DFT results

Randomly distributed O interstitials in cubic Ni3Al intermetallic [Pm-3m, No. 221] (12.0 for every 100 sites of the host lattice, starting from ferromagnetic order, stationary atoms, mean over transport directions) was studied in r2SCAN + Kubo-Greenwood on PBEsol geometries (remark: not checked against measurements; any ferromagnetism of this host is weak, and may not be real; this functional tends to overestimate metals' moments), where its residual resistivity of one spin channel alone (spin parallel to the starting moments) equals 340 μΩ cm and its residual resistivity of one spin channel alone (spin antiparallel to the starting moments) equals 270 μΩ cm.

Within PBEsol + Kubo-Greenwood, manganese atoms randomly occupying copper lattice sites in cubic Cu [Fm-3m, No. 225] (2.9 for every 100 sites of the host lattice, starting from ferromagnetic order, stationary atoms, mean over transport directions) (remark: over 15% unsure, as the sampled cells differ; functionals differ widely on it; from only two cells) is found to have a residual resistivity of one spin channel alone (spin parallel to the starting moments) of 2.2 μΩ cm and a residual resistivity of one spin channel alone (spin antiparallel to the starting moments) of 33 μΩ cm.

Within r2SCAN + Kubo-Greenwood on PBEsol geometries, vanadium atoms randomly occupying nickel lattice sites in orthorhombic nickel silicide (NiSi) [Pnma, No. 62] (3.1 per 100 lattice sites, i.e. 6% of the Ni sublattice, ferromagnetic initialization, static lattice, directionally averaged) (remark: this functional tends to overestimate metals' moments) is found to have a residual resistivity of one spin channel alone (spin parallel to the starting moments) of 140 μΩ cm and a residual resistivity of one spin channel alone (spin antiparallel to the starting moments) of 190 μΩ cm.

Randomly distributed N interstitials in cubic cobalt silicide (CoSi) [P2_13, No. 198] (12.0 for every 100 sites of the host lattice, starting from ferromagnetic order, stationary atoms, mean over transport directions) was studied in LDA + Kubo-Greenwood on PBEsol geometries (remark: not checked against measurements; unreliable and perhaps mostly an artifact, as the method gives even the perfect crystal a sizable resistivity; the host has few or slow carriers, so it may be off severalfold; not fully relaxed), where its residual resistivity of one spin channel alone (spin parallel to the starting moments) equals 680 μΩ cm and its residual resistivity of one spin channel alone (spin antiparallel to the starting moments) equals 670 μΩ cm.

Within r2SCAN + Kubo-Greenwood on PBEsol geometries, cobalt atoms randomly occupying ruthenium lattice sites in hexagonal Ru [P6_3/mmc, No. 194] (3.1 for every 100 sites of the host lattice, starting from ferromagnetic order, stationary atoms, mean over transport directions) (remark: the extrapolation to zero broadening is over 20% unsure; may be somewhat high, as the method gives the perfect crystal a resistivity too; functionals differ widely on it; this functional tends to overestimate metals' moments) is found to have a residual resistivity of one spin channel alone (spin parallel to the starting moments) of 19 μΩ cm and a residual resistivity of one spin channel alone (spin antiparallel to the starting moments) of 1.3 μΩ cm.

amorphous Ni45Al30O25 (melt-quenched, begun with parallel moments, atoms at rest) was studied in r2SCAN + Kubo-Greenwood on PBEsol geometries (remark: the same calculation in PBEsol missed its lab check on glasses; its elements have begun to separate, so it may depend on the cell's size; this functional tends to overestimate metals' moments; a learned potential made the glass), where its residual resistivity of one spin channel alone (spin parallel to the starting moments) equals 380 μΩ cm and its residual resistivity of one spin channel alone (spin antiparallel to the starting moments) equals 580 μΩ cm.

Within PBEsol + Kubo-Greenwood, randomly placed Co vacancies in Co2Si [Pnma] (6.2 per 100 lattice sites, or 9% of the Co sites, begun with parallel moments, atoms at rest, averaged over directions) (remark: may be somewhat high, as the method gives the perfect crystal a resistivity too; unreliable and perhaps mostly an artifact, as the method gives even the perfect crystal a sizable resistivity; the host has few or slow carriers, so it may be off severalfold; any ferromagnetism of this host is weak, and may not be real) is found to have a residual resistivity of one spin channel alone (spin parallel to the starting moments) of 260 μΩ cm and a residual resistivity of one spin channel alone (spin antiparallel to the starting moments) of 310 μΩ cm.

Within LDA + Kubo-Greenwood on PBEsol geometries, cobalt atoms randomly occupying silicon lattice sites in cubic cobalt silicide (CoSi2) [Fm-3m, No. 225] (2.9 per 100 lattice sites, i.e. 4% of the Si sublattice, ferromagnetic initialization, static lattice, directionally averaged) is found to have a residual resistivity of one spin channel alone (spin parallel to the starting moments) of 140 μΩ cm and a residual resistivity of one spin channel alone (spin antiparallel to the starting moments) of 170 μΩ cm.

Randomly placed Al vacancies in CoAl [Pm-3m] (2.8 per 100 lattice sites, or 6% of the Al sites, begun with parallel moments, atoms at rest, averaged over directions) was studied in r2SCAN + Kubo-Greenwood on PBEsol geometries (remark: the extrapolation to zero broadening is over 20% unsure; this functional tends to overestimate metals' moments), where its residual resistivity of one spin channel alone (spin parallel to the starting moments) equals 64 μΩ cm and its residual resistivity of one spin channel alone (spin antiparallel to the starting moments) equals 65 μΩ cm.